monoclinic ordered Hf0.5Ti0.5N (space group C2/m, monoclinic)
functional: LDA
N(E) within ~0.4 eV of EF: 0.401 states/eV per atom

hexagonal Na3Sb (space group P63/mmc), -2.4% biaxial strain in the (11-20) plane
functional: PBEsol
remark: without LO-TO splitting
ω_max(Γ): 214 1/cm

SnPtS4 (space group C2/m), at 1 GPa
functional: r2SCAN+rVV10
computed smallest valence-to-conduction band gap at the same k-point: 1.372 eV

antifluorite dimagnesium stannide (space group Fm-3m, cubic), at 3 GPa
functional: r2SCAN
lowest optical phonon frequency at Γ (imaginary shown as negative): 214.9 1/cm

monoclinic Zr2SrPbO6 (space group Cm, monoclinic)
functional: PBEsol
computed band gap Eg: 3.4 eV

tetragonal ordered Ba0.5Sr0.5RuO3 (space group P4/mmm, tetragonal), +2% uniaxial strain along [110]
functional: PBE
avg. transverse strain εT: -0.534 %

Nb3Mn2CoB (space group Fd-3m)
functional: PBE
magnetic moment per atom: 0.6 μ_B/atom

cubic Cr4AlCuS8 (space group F-43m, cubic), -1.5% biaxial strain in the (001) plane
functional: PBE
lowest optical phonon frequency at Γ (imaginary shown as negative): 122.8 1/cm